Computed values

Sc4MgAgIn2 (#166) | r2SCAN | N(E_F): 0.83 per eV per atom
Ca2AcUO6 (#146) | r2SCAN+U | avg. Bader charge (Ca): 1.58 e | avg. Bader charge (Ac): 2.26 e | avg. Bader charge (U): 2.78 e | avg. Bader charge (O): -1.37 e
KOH·H2O (P21/c) | GW (G0W0@r2SCAN) | computed energy band gap: 8.10 eV
NbV2W2 (#166) | r2SCAN | avg. Bader charge (Nb): 0.46 e | avg. Bader charge (V): 0.65 e | avg. Bader charge (W): -0.88 e